Si vacancy with added 3 H near the interface of pseudomorphic Si0.75Ge0.25 on Si(001), Si side of interface 1, d = 3.4 Å
functional: r²SCAN
remark: one site in one model; not checked against measurements
energy required to remove 3 H as free atoms, with the charge staying at +1: 9.11 eV
energy required to remove 3 H as free atoms, with the charge staying at -1: 8.98 eV
energy released on binding 3 free H atoms, EF at mid-gap of Si₀.₇₅Ge₀.₂₅: 9.17 eV
binding energy relative to 3 free H atoms (positive if bound), Fermi level at the CBM of Si₀.₇₅Ge₀.₂₅: 8.81 eV

V_Al with 3 added H near the a-Al₂O₃/a-InGaZnO₄ interface, within non-crystalline Al₂O₃, 1.8 Å from interface no. 1
functional: HSE06
remark: one site in one model; includes a wider rearrangement of the stack; not checked against measurements
energy required to remove 3 H as free atoms, with EF at the mid-gap of amorphous InGaZnO₄: 14.81 eV
binding energy of 3 H relative to free atoms (positive = bound), with the Fermi level at the conduction band minimum of amorphous InGaZnO₄: 10.87 eV

Si vacancy-3H complex in the near-interface region of SiO₂ on Si(001) (model no. 2), Si side of interface 1, d = 2.7 Å
functional: HSE06
remark: one site in one model; includes a wider rearrangement of the stack; not checked against measurements
energy required to remove 3 H as free atoms, with the charge staying at +1: 8.92 eV
energy required to remove 3 H as free atoms, with the charge staying at 0: 8.70 eV
energy required to remove 3 H as free atoms, with the charge staying at -1: 8.19 eV
binding energy w.r.t. 3 gas-phase H atoms (positive when bound), Fermi level at the valence band edge of Si: 8.92 eV
dissociation energy into 3 free H atoms, Fermi level at midgap of Si: 8.70 eV
binding energy of 3 H atoms with respect to free atoms, positive for bound, Fermi level at the Si conduction-band edge: 8.21 eV

Si vacancy with added 3 H near the interface of pseudomorphic Si0.5Ge0.5 on Si(001), Si side of interface 1, d = 3.4 Å
functional: HSE06
remark: one site in one model; the defect moves or rebonds away from this site; not checked against measurements
energy required to remove 3 H as free atoms, with the charge staying at -1: 8.83 eV